Simulation summary

Formula  Symmetry  Case  Method  Remark  CBM effective mass [m₀]  measured
N-Nb2O5  -  +2% biaxial strain in (001), no Poisson relaxation  r2SCAN meta-GGA  -  0.81  Nb2O5 (α): electron mass 4 m_e (oxygen-deficient, n-type, Seebeck effect)
Sc2In2BN5  R3m, No. 160  under 20 GPa pressure  DFT (PBEsol)  -  0.51  -
W3S2Se2Te2  P3m1, No. 156  under 1.5 GPa pressure  r2SCAN+D3(BJ)  -  0.58  -
Li2CdSiTe4  I-42m, No. 121  -  HSE12s  doubtful  0.26  -
Pb2Zn3Se5  R3m, No. 160  under 3 GPa pressure  DFT (PBEsol)  -  0.64  -
PbMn2F6  P-31m  -  MS-PBEl  -  0.64  -
LiAg2SbCl6  R3, No. 146  -  WC  -  1.01  -
S  P21/c, No. 14  uniaxial strain ε = -2.4% along [001]  rev-vdW-DF2  -  0.77  -
In2Sc3N5  R3m  -  r2SCAN meta-GGA  -  0.25  -
As2S2Se  R-3m, No. 166  fixed Sc2S2Se cell  HSEsol  -  0.17  -
CuCN  P6mm, No. 183  fixed AuCN cell  HSE06+D3  -  0.49  -
In2Al3N5  C2/m  +2% biaxial strain in the (001) plane  GLLB-SC  -  0.23  -
BaMoO4  I41/a  at 16 GPa  TASK  doubtful  2.33  -
C6H12N2O8  P-1, No. 2  under 4 GPa pressure  r2SCAN+D3(BJ)-ATM  doubtful  4.21  -
ruthenocene (C10H10Ru)  -  under +4.5% shear between [100] and [001]  optB88-vdW  -  1.38  -
RbAgSiH6  P312, No. 149  -  rMS-RPBEl  -  0.40  -
Ce2HfO6  P-3m1, No. 164  -3% [0001] uniaxial strain, lateral dimensions fixed  r2SCAN meta-GGA  doubtful  4.02  -
BaBiCuSe3  Cmcm, No. 63  fixed BaBiCuTe3 cell  r2SCAN meta-GGA  -  0.30  -
NaIn2I3  Immm, No. 71  -  LAK  -  0.45  -
ordered TlBr0.8I0.2  C2/m, No. 12  -  DFT (PBEsol)  doubtful  0.29  -
Ag2Bi2ZrO4Se2  I4/mmm, No. 139  +1.5% biaxial strain in (001), no Poisson relaxation  DFT (PBEsol)  -  0.20  -
Ba2Sr2Se3Te  Pmmm  +1% biaxial strain in the (001) plane  DFT (PBEsol)  doubtful  0.36  -
C6H12N2PdS4  P-1, No. 2  (100)-plane biaxial strain: -1%  rVV10  doubtful  6.13  -
LiICl2  P63/mmc  at 1 GPa  HSE06 hybrid DFT  -  0.51  -
SrO  Pm-3m  -  r2SCAN meta-GGA  -  0.51  SrO (Fm-3m): electron mass 0.77 m_e (polaron, Hall mobility)
RbNaZn3O4  Cm, No. 8  -  EV93  -  0.30  -
8H-SiC  -  -  TASK  -  0.35  SiC (α, P63mc): electron mass 0.6 m_e (averaged effective mass)
CHN5O3  Cc, No. 9  uniaxial strain ε = -2.4% along [001]  r2SCAN+D3(BJ)  doubtful  8.36  -
ZnO  P3m1, No. 156  (0001)-plane biaxial strain: +3.6%  DFT (PBEsol)  -  0.12  unstrained ZnO (hexagonal, P63mc): electron mass 0.27 m_e (300 K)
Li2HgSiSe4  I-42m  -  HSE06 hybrid DFT  -  0.19  -
AlVO4  Cmcm, No. 63  -  DFT (PBEsol)  doubtful  2.27  -
InGe3O6H3  R3m, No. 160  -  vdW-DF-cx  -  1.50  -